Calculated properties

* ordered Cd0.5Mg0.5 (P-6m2, No. 187): PW91 density of states within about 0.2 eV of the Fermi level 0.321 states/eV per atom
* Ag2I3 (R-3c, No. 167): PBE+D3(BJ) density of states within about 0.2 eV of the Fermi level 1.144 states/eV per atom